Relaxed structures from a DFT study of Zn on Al's site near the interface of amorphous Al2O3 on amorphous InGaZnO4

They can include metastable forms and reference structures, such as a clean host or a free molecule. Learned potentials proposed many of the starting structures, and made any amorphous part.

A periodic cell (Al103Ga40In40O316Zn41, charge -1), relaxed in HSE06:
540
Lattice="11 11 0 -11 11 0 0 0 25.6374" pbc="T T T"
O 7.564 9.442 0.246
O -3.42 9.466 0.219
O 0.251 9.913 0.217
O 0.27 20.92 0.25
Ga -2.652 3.83 0.281
Ga -2.699 14.741 0.301
In 2.579 3.892 0.506
In 2.599 14.956 0.478
O -5.311 7.215 0.645
O 5.675 7.164 0.632
Zn 6.917 11.231 0.623
Zn -4.08 11.228 0.654
Zn -7.437 11.526 0.666
Zn 3.519 11.553 0.659
Ga -5.312 5.318 1.06
O -1.983 5.374 1.105
In -7.424 7.527 1.065
In 3.541 7.45 1.07
In -1.591 9.062 1.052
Ga -5.31 16.289 1.078
O -2.013 16.32 1.066
In -0.043 17.134 1.138
O 1.391 18.713 1.114
In -1.59 20.082 1.052
In 0.007 6.129 1.182
O 1.388 7.764 1.158
O -5.11 14.218 1.174
O 5.79 14.209 1.16
O 3.835 16.407 1.281
O 3.852 5.339 1.363
O -1.956 2.709 1.601
Zn -0.043 2.888 1.627
O -7.661 9.799 1.594
O 3.338 9.834 1.584
O 3.023 13.213 1.629
O -1.912 13.679 1.611
Zn 0.001 13.883 1.61
O 0.385 11.95 1.719
O -7.849 13.172 1.677
O 0.411 0.943 1.785
Zn -9.542 9.65 1.837
Zn 1.46 9.679 1.818
O 0.914 15.476 2.184
O 0.864 4.455 2.275
O -5.19 11.278 2.325
O 5.844 11.28 2.325
O -1.338 7.558 2.549
O -2.199 10.568 2.482
O 8.823 10.55 2.508
O -1.339 18.525 2.518
Ga -5.218 13.1 2.565
Ga 5.836 13.102 2.554
O -4.617 5.567 2.852
Zn -2.536 5.817 2.946
O -4.606 16.571 2.866
Zn -2.552 16.792 2.919
O -6.707 7.699 3.08
O 4.29 7.702 3.065
Ga -0.636 11.296 3.083
Ga 10.381 11.276 3.124
In 4.282 9.88 3.443
Ga 2.858 13.021 3.429
Zn -2.147 2.868 3.51
O 0.416 9.745 3.506
In -6.724 9.872 3.472
Ga -8.146 13.003 3.461
Zn -2.161 13.858 3.512
O 0.42 20.704 3.515
O 1.069 6.725 3.742
O 1.075 17.709 3.714
O -3.849 13.05 3.813
O 7.168 13.056 3.828
O -6.392 13.669 3.903
O 4.614 13.66 3.867
Ga 1.345 4.874 4.009
Ga -0.239 7.997 3.966
Zn -6.019 15.68 3.965
Zn 5.006 15.666 3.965
Ga 1.357 15.866 3.963
Ga -0.251 18.959 3.954
In -3.621 10.91 4.127
In 7.382 10.902 4.127
O 2.929 11.355 4.138
O -8.079 11.333 4.166
O -1.702 4.547 4.281
Zn 2.889 7.123 4.272
In -4.985 7.324 4.281
In 6.015 7.327 4.282
O -1.704 15.547 4.262
Zn 2.891 18.105 4.276
O 1.69 2.998 4.426
O -4.968 9.383 4.416
O 6.026 9.383 4.407
O 1.652 14.001 4.366
O -0.882 1.458 4.508
O -0.889 12.459 4.486
O 3.211 5.191 4.594
O 3.221 16.17 4.561
O -3.11 6.901 5.008
Zn 1.628 10.194 5.034
O -3.108 17.913 5.019
O -8.022 8.813 5.144
O 2.978 8.835 5.135
Zn -9.383 10.159 5.052
O -2.258 10.072 5.503
O 8.748 10.072 5.513
Ga -5.282 13.412 5.506
Ga 5.714 13.399 5.492
O -4.834 15.221 5.528
O 6.168 15.207 5.53
Zn 0.136 2.942 5.687
Zn 0.133 13.952 5.67
O -0.375 19.103 5.748
O -0.378 8.124 5.764
O 0.849 4.9 5.916
O 6.578 11.872 5.942
O 0.861 15.905 5.886
In -2.764 5.007 5.961
O -4.411 11.886 5.95
In -2.763 16.016 5.95
O -5.936 6.838 6.126
O 5.065 6.848 6.127
In 2.794 4.02 6.379
In 2.795 15.029 6.365
In -1.23 11.535 6.486
In 9.77 11.535 6.503
In -2.359 8.229 6.561
O -6.843 13.319 6.603
O 4.149 13.323 6.581
In -2.347 19.23 6.574
Zn 0.271 6.543 6.725
O -10.179 10.732 6.736
O 0.821 10.738 6.729
Zn 0.279 17.535 6.722
In -7.12 8.291 6.944
In 3.873 8.3 6.934
O -1.253 13.592 7.047
O -1.256 2.593 7.062
Zn -8.243 11.935 7.114
Zn 2.755 11.94 7.11
O 1.504 2.524 7.212
O 1.503 13.531 7.187
O -6.837 10.389 7.304
O 4.16 10.396 7.302
Zn -5.368 5.392 7.38
O -1.621 6.316 7.374
Zn -5.369 16.39 7.372
O -1.609 17.306 7.373
O 1.727 7.696 7.621
O 1.731 18.691 7.621
In -4.624 10.823 7.674
In 6.374 10.822 7.674
O -3.568 4.431 7.793
O -3.941 8.817 7.81
O 7.064 8.82 7.816
O -3.563 15.423 7.782
Ga 0.816 9.31 7.92
Ga 0.822 20.305 7.928
O 3.991 4.494 8.016
O 3.987 15.496 8.001
O -2.554 11.419 8.156
O 8.441 11.421 8.165
In -2.903 13.553 8.513
In 8.093 13.56 8.52
Ga -6.58 13.715 8.569
Ga 4.42 13.722 8.553
O -0.857 9.075 8.688
O -4.91 12.891 8.672
O 6.087 12.892 8.658
O -0.864 20.059 8.657
In 0.245 3.022 8.821
In 0.248 14.018 8.807
Zn -2.447 5.521 9.019
O -6.796 8.326 9.036
O 4.202 8.327 9.028
Zn -2.443 16.505 9.011
O -7.654 12.159 9.123
O 3.343 12.173 9.115
Ga -7.107 10.22 9.198
Ga 3.891 10.222 9.192
O -5.077 6.115 9.275
O 5.92 6.109 9.267
O 1.982 9.774 9.348
O -9.02 9.768 9.356
O -0.031 1.102 9.576
O -1.559 3.801 9.645
Zn 2.25 7.597 9.581
In -4.696 8.142 9.647
In 6.298 8.135 9.641
O -0.029 12.105 9.573
O -1.556 14.79 9.639
Zn 2.252 18.592 9.583
O -5.29 10.378 9.791
O 5.702 10.384 9.792
O 1.654 3.913 10.031
In -1.62 10.919 9.992
In 9.371 10.931 10.002
O 1.661 14.905 10.014
Zn -9.321 11.517 10.143
Zn 1.678 11.517 10.139
Ga -1.017 18.904 10.148
O -2.672 7.067 10.239
Ga -1.012 7.919 10.183
O -2.674 18.051 10.226
Ga 4.693 5.296 10.349
O 0.486 6.936 10.42
O -6.497 14.439 10.383
O 4.517 14.444 10.37
Ga 4.704 16.301 10.367
O 0.483 17.925 10.404
Zn -4.85 12.23 10.563
Zn 6.139 12.241 10.556
O -2.9 12.493 10.598
O 8.09 12.508 10.597
O 3.219 6.429 10.761
O 3.222 17.431 10.767
Ga 2.853 3.04 11.202
Ga 2.867 14.031 11.181
O -1.256 9.383 11.346
O -1.263 20.369 11.312
In 1.175 5.336 11.628
In 1.184 16.322 11.607
In -1.802 2.852 11.739
O -8.819 12.425 11.722
O 2.183 12.427 11.714
In -1.799 13.837 11.739
O -7.613 9.368 11.86
O 3.381 9.355 11.853
O -5.556 5.938 12.03
O 5.443 5.929 12.016
Zn -3.452 6.282 11.987
Ga -6.773 7.522 11.986
Ga 4.226 7.515 11.977
O -5.104 8.488 11.964
O 5.894 8.482 11.95
Zn -3.461 17.261 11.967
O -5.739 12.216 12.244
O 5.25 12.213 12.237
O -0.055 3.698 12.279
O -0.05 14.683 12.271
O -2.886 4.522 12.398
Zn -6.003 10.332 12.424
Zn 4.99 10.327 12.408
O -2.877 15.512 12.401
O 2.827 4.276 12.533
O 2.839 15.265 12.513
O -0.872 1.086 12.787
O -0.866 12.082 12.809
Ga 0.949 1.266 13.067
Ga 0.957 12.276 13.064
Ga -1.21 19.928 13.107
O -2.698 7.766 13.231
Ga -1.206 8.956 13.153
O -2.705 18.747 13.212
Ga -8.714 9.114 13.341
Ga 2.289 9.102 13.343
Zn 4.358 4.904 13.431
Zn 4.35 15.903 13.435
O 0.542 19.276 13.426
O 3.277 7.351 13.518
O 0.541 8.286 13.46
O 3.263 18.355 13.516
O 0.591 16.612 13.646
O 0.556 5.632 13.664
Ga -5.059 13.039 13.699
Ga 5.933 13.036 13.691
Ga -4.31 8.442 13.775
Ga 6.684 8.429 13.759
O -3.209 13.181 13.789
O 7.781 13.18 13.773
O -9.468 10.747 13.928
O 1.566 10.759 13.909
O -5.121 14.843 14.021
O 5.872 14.839 14.016
Al 0.063 4.001 14.07
Al -3.247 4.057 14.058
O -4.749 10.192 14.082
O 6.243 10.178 14.07
Al 0.067 14.995 14.059
Al -3.237 15.052 14.063
O 1.016 2.534 14.34
O 1.023 13.537 14.347
O 9.486 9.933 14.592
Al 0.627 6.99 14.691
O -1.502 9.939 14.655
Al 0.655 17.98 14.652
O -1.563 3.795 14.842
In -1.689 12.065 14.805
In 9.301 12.066 14.782
O -1.549 14.812 14.849
O -3.525 5.585 15.03
O -3.519 16.571 15.043
O -7.89 9.228 15.113
O 3.129 9.23 15.111
O -5.268 7.609 15.213
O 5.755 7.597 15.221
Al -7.351 7.507 15.329
Al 3.652 7.504 15.331
O 4.131 16.699 15.349
O 4.136 5.696 15.352
O 5.316 12.444 15.373
O -5.682 12.454 15.379
Al 1.974 10.451 15.646
O -0.796 18.233 15.6
O 1.983 6.771 15.748
O -0.8 7.247 15.677
Al -9.05 10.431 15.672
Al -4.814 10.937 15.682
Al 6.184 10.923 15.669
O 1.98 17.776 15.748
O 3.082 3.404 15.842
Al -5.165 5.685 15.812
Al -5.161 16.678 15.822
O 3.083 14.412 15.851
Al -1.165 19.968 16.045
Al 1.415 2.524 16.086
O 0.672 4.266 16.089
Al 2.46 5.048 16.088
Al -2.385 6.509 16.082
Al -1.162 8.988 16.148
Al 1.419 13.533 16.095
O 0.678 15.274 16.109
Al 2.459 16.056 16.1
Al -2.354 17.488 16.06
O -3.18 11.331 16.23
O 7.823 11.308 16.212
O -8.753 11.998 16.314
O 2.264 12.01 16.317
O 8.201 8.243 16.372
O -2.834 8.265 16.361
O 0.506 9.675 16.359
Al -6.399 13.76 16.422
Al 4.603 13.756 16.415
O 0.463 20.654 16.385
O -0.471 1.865 16.45
O -0.457 12.881 16.469
Al -1.178 3.56 16.656
Al -1.163 14.583 16.67
O 5.54 9.74 16.791
O -5.478 9.758 16.795
O -5.243 15.096 16.78
O 5.754 15.096 16.757
Al -4.508 8.219 16.926
Al 6.521 8.209 16.929
O -2.083 5.122 17.18
O -2.911 13.819 17.248
O 8.075 13.788 17.243
O -2.057 16.148 17.203
O -4.345 6.395 17.337
O -7.033 7.667 17.297
O 3.962 7.662 17.292
O -4.332 17.38 17.359
Al -3.723 4.298 17.61
Al -3.707 15.331 17.624
O -8.276 10.156 17.69
O 2.755 10.178 17.702
Al 4.204 9.304 17.849
Al 7.901 12.133 17.773
Al -3.102 12.167 17.782
O 2.522 5.21 17.856
Al -6.81 9.313 17.855
O -6.709 12.931 17.931
O 4.317 12.941 17.938
O 2.526 16.222 17.869
O 1.534 2.578 18.051
Al 1.015 9.602 18.062
Al -8.373 12.052 18.149
Al 2.654 12.066 18.149
O 1.549 13.586 18.067
Al 0.982 20.575 18.097
Al 2.724 6.877 18.324
Al 2.747 17.882 18.349
O -0.68 3.513 18.482
O 1.37 7.962 18.536
O -0.828 9.117 18.465
O -0.669 14.52 18.504
Al -0.116 1.787 18.635
Al 1.143 4.304 18.623
O -4.515 11.543 18.645
O 6.491 11.52 18.645
Al -0.104 12.797 18.64
Al 1.156 15.314 18.641
O 1.384 18.944 18.581
O -0.797 20.091 18.595
O -4.305 8.486 18.71
O 6.729 8.484 18.709
O -1.67 11.825 18.749
O 9.328 11.798 18.747
O 0.117 5.758 18.848
O -10.125 11.204 18.826
O 0.873 11.209 18.824
O 0.119 16.753 18.908
Al -1.558 5.077 19.141
Al -3.812 6.774 19.129
O -2.067 6.87 19.206
Al -0.311 7.448 19.215
Al -1.54 16.052 19.221
Al -3.798 17.778 19.151
O -3.567 4.763 19.298
O -3.531 15.747 19.334
O -2.06 17.834 19.34
Al -0.303 18.44 19.297
Al -5.889 12.512 19.471
Al 5.14 12.512 19.481
O 4.546 9.337 19.633
O -6.461 9.358 19.637
Al -1.513 10.302 19.623
Al 9.481 10.302 19.672
Al -4.627 9.969 19.789
Al 6.376 9.952 19.797
O 3.441 6.736 19.937
O -7.665 11.888 19.887
O 3.342 11.898 19.884
O 3.489 17.738 19.951
O 1.864 4.227 20.323
O 5.932 6.38 20.336
O 1.889 15.252 20.344
O 0.44 1.909 20.421
O -5.022 6.396 20.383
O 0.461 12.919 20.443
O -5.025 13.813 20.444
O -2.999 10.158 20.477
O 7.989 10.151 20.508
O 6.017 13.792 20.467
Al -6.138 7.769 20.748
Al 4.828 7.753 20.741
Al -10.034 11.206 20.718
Al 0.978 11.198 20.707
O 2.073 9.757 20.839
Al -4.865 15.627 20.79
Al 6.202 15.619 20.813
O -1.348 4.829 20.863
O 0.092 7.511 20.942
O -8.945 9.763 20.853
Al -7.256 10.473 20.949
Al 3.758 10.481 20.931
O 5.564 11.343 20.87
O -5.429 11.362 20.873
Al 2.919 5.464 21.039
O -1.227 15.709 20.951
O 0.105 18.479 21.021
O -0.552 10.362 21.054
Al 2.969 16.477 21.063
O -0.563 21.386 21.102
O -4.8 8.809 21.448
O 6.193 8.763 21.445
Al 1.224 3.02 21.472
Al 1.313 14.005 21.469
O 4.355 4.576 21.633
O 4.389 15.566 21.641
Al -0.013 5.81 21.737
Al 1.646 8.163 21.753
Al 6.63 12.645 21.837
Al -4.415 12.677 21.806
Al 0.066 16.782 21.818
Al 1.658 19.185 21.783
O 3.592 8.204 22.01
O -7.378 8.265 22.005
O 1.767 6.26 22.111
Al -3.404 9.635 22.117
Al 7.579 9.604 22.137
O 1.84 17.294 22.148
O 8.3 13.289 22.25
O -2.751 13.356 22.232
O -3.771 4.818 22.323
O -3.823 15.864 22.297
Al -2.007 4.185 22.403
Al -2.141 15.207 22.387
O 0.166 3.968 22.466
O -10.001 11.494 22.523
O 0.993 11.462 22.516
O 2.698 13.446 22.492
O -8.382 13.533 22.547
O 0.464 14.991 22.631
O 3.85 10.916 22.741
O -7.144 10.983 22.743
Al -0.393 10.235 22.851
Al -6.878 14.387 22.929
Al 4.158 14.351 22.906
Al -0.392 21.278 22.892
O -1.224 6.001 23.047
O -1.944 9.097 22.977
O 9.054 9.091 23.001
O -4.008 11.121 22.987
O 6.946 11.065 22.989
O -5.411 13.4 23.11
O 5.616 13.379 23.127
O -1.21 16.948 23.089
O 0.757 8.845 23.262
Al 2.459 11.844 23.291
Al -8.548 11.894 23.31
O 0.765 19.881 23.281
O 5.026 6.433 23.602
O -5.927 6.467 23.59
Al -6.841 7.916 23.629
Al 4.132 7.894 23.639
Al -4.381 5.752 23.704
Al 5.327 10.812 23.722
Al -5.654 10.854 23.711
Al -4.423 16.758 23.714
Al -1.714 7.487 23.76
Al -2.303 12.725 23.843
Al -1.719 18.472 23.761
Al 8.737 12.785 23.91
O -1.013 11.533 24.149
O -1.787 3.55 24.232
O -3.408 7.178 24.193
O -5.636 9.149 24.23
O 5.351 9.109 24.241
O 10.029 11.571 24.217
O -1.688 14.546 24.177
O -3.42 18.164 24.187
Zn 0.192 4.08 24.342
Al 0.098 14.923 24.317
O -6.916 14.472 24.696
O 4.067 14.471 24.669
O 2.823 8.043 24.775
O 2.835 19.049 24.756
O 2.121 11.533 24.946
Al 1.036 8.38 25.011
O -8.841 11.494 24.958
Al 5.714 13.608 25.022
Al -5.274 13.651 25.012
Al 1.048 19.416 25.013
O -4.295 4.648 25.14
O -4.301 15.605 25.094
O -0.728 7.666 25.229
Al -4.447 8.226 25.178
Al 6.543 8.206 25.196
O -5.791 11.813 25.212
O 5.154 11.789 25.206
O 7.471 12.893 25.18
O -3.489 12.959 25.16
O 1.004 16.115 25.217
O -0.729 18.671 25.224
O 1.234 5.304 25.335
O 0.548 13.558 25.321
Al 0.474 0.773 25.536
O 0.728 2.585 25.476
Al 0.416 11.735 25.477
